formula, symmetry, system, method, result, lab value
pyrite-type MgTe2, -, "temperature: 600, bands: hse06, doping: 21", "Boltzmann transport at a constant relaxation time (r2SCAN's bands fitted to HSE06's, with spin-orbit coupling)", Seebeck coefficient with 10²¹ holes per cm³ at 600 K from the bands alone 93 μV/K; conductivity mass with 10²¹ holes per cm³ at 600 K 0.76 mₑ; complexity factor with 10²¹ holes per cm³ at 600 K 3.2; peak power factor with holes at 600 K for 10 fs 42.1 μW/(cm K²); peak power factor with holes at 600 K for 10 fs along the best axis 42.1 μW/(cm K²); ratio of the best axis's peak power factor with holes at 600 K to the worst axis's at that doping 1.0, -
Ta4Cu2O11, No. 167, -, r2SCAN+U, bulk modulus 170 GPa, -
SnRaSeS2, No. 62, -, HSE06+D3, volume 25.6 Å³/atom, -
Sn2Mn3Li3, No. 164, -, r2SCAN meta-GGA, energy of formation -0.21 eV/atom, -
Ti4Sr4O11, No. 38, -, r2SCAN meta-GGA, bulk modulus 163 GPa, -
YNbB4, Pmmm, -, r2SCAN meta-GGA, volume 10.5 Å³/atom, -
Ga3InAs4, No. 31, -, HSE06 hybrid DFT, lattice thermal conductivity along a at 300 K by the Boltzmann equation in HSE06 20.17 W/(m K); lattice thermal conductivity along b at 300 K by the Boltzmann equation in HSE06 19.22 W/(m K); lattice thermal conductivity along c at 300 K by the Boltzmann equation in HSE06 20.08 W/(m K); free path beyond which half of the heat is carried at 300 K by the Boltzmann equation in HSE06 281.2 nm; mean lattice thermal conductivity with one isotope of each element at 300 K by the Boltzmann equation in HSE06 19.99 W/(m K); share of the heat-carrying phonons' scattering that is by four-phonon collisions at 300 K by the Boltzmann equation in HSE06 8.6 %, -
HgNbTi2B4, No. 187, -, DFT (PBEsol), volume 11.2 Å³/atom, -
Sn2Ge, No. 96, temperature: 300, "Boltzmann equation in PET-MAD, on a structure that the potential relaxed and DFT didn't", share of the lattice thermal conductivity that is tunnelling between modes at 300 K by the Boltzmann equation in a learned potential 1.19 %; share of the heat-carrying phonons' scattering that is by four-phonon collisions at 300 K by the Boltzmann equation in a learned potential 10.6 %; free path beyond which half of the heat is carried at 300 K by the Boltzmann equation in a learned potential 210.7 nm; lattice thermal conductivity along a at 300 K by the Boltzmann equation in a learned potential 5.92 W/(m K); lattice thermal conductivity along b at 300 K by the Boltzmann equation in a learned potential 5.92 W/(m K); lattice thermal conductivity along c at 300 K by the Boltzmann equation in a learned potential 3.99 W/(m K), -
TaSnSe2, No. 194, -, rev-vdW-DF2, net moment 0.00 μB/atom, -
FePS3, No. 12, -, r2SCAN+rVV10, energy of formation -0.41 eV/atom, -
Bi3Os2ReO11, Pnnn, (100) surface, r2SCAN meta-GGA, surface energy 1.00 J/m2, -
Al3LiSi6, No. 51, -, r2SCAN meta-GGA, density 2.30 g/cm³; energy above competing phases 98 meV/atom; cohesive energy 4.01 eV/atom; states at Fermi level 0.19 per eV per atom, -
scheelite-type WPbO4, -, "temperature: 900, bands: hse06, carriers: electrons, doping: 19", phonons at Γ and the response to a field (r2SCAN+U), "static permittivity, as AMSET was given it 23.8; polar phonon's effective energy 31 meV", -
FeO, Ama2, -, r2SCAN+U, shear modulus 58 GPa; Young's modulus 155 GPa, "FeO (wüstite, Fm-3m): shear modulus = 47 GPa (298 K, polycrystalline average)"
BiAl5Sb4, No. 160, -, a fit to the RPA's screening (on r2SCAN's bands), inverse range of the screening 1.13 Å⁻¹, -